## trigonal MoSi3C4 (space group P3m1), neutral vacancy on the carbon sublattice (site 3 of 4), 32 atoms/cell
GFN1-xTB (tight binding) results
near-Fermi-level density of states (DOS, window half-width ≈ 0.4 eV): 0.360 states/eV per atom